We ran DFT-PBE on the (11-20) surface of GaAlNP [R3m] (3.5 Å film) and found that its avg. NN distance r$_{NN}$ is 1.950 angstrom, its film thickness (nucleus to nucleus) is 2.656 angstrom and its minimum nearest-neighbour distance is 1.816 angstrom. We ran DFT-PBEsol on the (010) surface of RhMnS4 [P21/c] (8.2 Å film) (remark: doubtful) and found that its avg. NN distance r$_{NN}$ is 2.198 angstrom, its film thickness (nucleus to nucleus) is 6.742 angstrom and its minimum nearest-neighbour distance is 2.127 angstrom. We ran DFT-PBEsol on a (010)-oriented film of PdAuSn$_{8}$ (thickness ≈ 12 Å, indices referred to the ordered cell, In substituted for the outermost Sn) and found that its avg. NN distance r$_{NN}$ is 2.783 angstrom, its z$_{max}$ − z$_{min}$ of the atomic positions is 8.698 angstrom and its nearest-neighbour distance from a substitution site to the rest of the slab is 2.812 angstrom. When the (001) surface of PdNi [C2/m] (8.6 Å film) is calculated with DFT-PBEsol, the avg. NN distance r$_{NN}$ is 2.494 angstrom, the film thickness (nucleus to nucleus) is 7.139 angstrom and the minimum nearest-neighbour distance is 2.454 angstrom. We ran DFT-PBE on the (11-20) surface of Sc2CSe [R-3m] (3.5 Å film) and found that its avg. NN distance r$_{NN}$ is 2.219 angstrom, its film thickness (nucleus to nucleus) is 2.628 angstrom and its minimum nearest-neighbour distance is 2.066 angstrom. When the (001) surface of SnF2 [P41212] (10.6 Å film) is calculated with DFT-PBE, the avg. NN distance r$_{NN}$ is 2.107 angstrom, the film thickness (nucleus to nucleus) is 8.336 angstrom and the minimum nearest-neighbour distance is 2.068 angstrom. We ran DFT-PBEsol on the (0 1 0) facet of B33 HfNi [Cmcm] (d$_{slab}$ = 19.4 Å) and found that its avg. NN distance r$_{NN}$ is 2.602 angstrom, its film thickness (nucleus to nucleus) is 17.16 angstrom and its minimum nearest-neighbour distance is 2.573 angstrom. When the (1 0 0) facet of CaGa [Cmcm] (d$_{slab}$ = 5.9 Å) is calculated with DFT-PBEsol, the avg. NN distance r$_{NN}$ is 2.840 angstrom, the film thickness (nucleus to nucleus) is 3.941 angstrom and the minimum nearest-neighbour distance is 2.590 angstrom. We ran DFT-PBE on the (11-20) surface of Li2NbBiO6 [R-3] (10.5 Å film) and found that its avg. NN distance r$_{NN}$ is 1.957 angstrom, its film thickness (nucleus to nucleus) is 9.791 angstrom and its minimum nearest-neighbour distance is 1.775 angstrom. We ran rev-vdW-DF2 on an ultrathin sheet of alpha-GeSe (thickness of 4 layers) and found that its avg. NN distance r$_{NN}$ is 2.567 angstrom, its z$_{max}$ − z$_{min}$ of the atomic positions is 19.16 angstrom and its mean layer spacing is 5.521 angstrom. We ran DFT-PBE on a (110)-oriented film of InP (≈8 Å thick, P → As substitution at the outermost P sites) and found that its avg. NN distance r$_{NN}$ is 2.573 angstrom, its z$_{max}$ − z$_{min}$ of the atomic positions is 7.095 angstrom and its nearest-neighbour distance from a substitution site to the rest of the slab is 2.622 angstrom. We ran DFT-PBE on the (100) surface of SrPd2As2 [P4/nmm] (4.5 Å film) and found that its avg. NN distance r$_{NN}$ is 2.621 angstrom, its film thickness (nucleus to nucleus) is 2.860 angstrom and its minimum nearest-neighbour distance is 2.498 angstrom. When the (0 1 0) facet of Ta$_{3}$CN$_{2}$ [Amm2] (d$_{slab}$ = 18.3 Å) is calculated with DFT-PBEsol, the avg. NN distance r$_{NN}$ is 2.065 angstrom, the film thickness (nucleus to nucleus) is 17.36 angstrom and the minimum nearest-neighbour distance is 1.976 angstrom. When the (1 1 0) facet of HfSiO$_{4}$ [F$\bar{4}$3m] (d$_{slab}$ = 8.8 Å) is calculated with DFT-PBE, the avg. NN distance r$_{NN}$ is 1.686 angstrom, the film thickness (nucleus to nucleus) is 8.750 angstrom and the minimum nearest-neighbour distance is 1.558 angstrom. We ran r2SCAN+D3(BJ) on HfPtS$_{4}$ [P2/m] (remark: doubtful: the cell's symmetry or starting geometry may have kept it from a lower structure) and found that its avg. NN distance r$_{NN}$ is 2.437 angstrom. When the (0 0 1) facet of monoclinic ZrO$_{2}$ [P2$_{1}$/c] (d$_{slab}$ = 10.3 Å) is calculated with DFT (r2SCAN), the avg. NN distance r$_{NN}$ is 2.023 angstrom, the film thickness (nucleus to nucleus) is 10.00 angstrom and the minimum nearest-neighbour distance is 1.975 angstrom.